{"formula": "Mg2Rh3Zn(010) slab", "sg": "Cmmm, no. 65", "xc": "r²SCAN", "work function Φ [eV]": 4.29}
{"formula": "ZnGa2GeO6", "sg": "R3", "xc": "HSE06", "calculated bandgap energy [eV]": 4.27}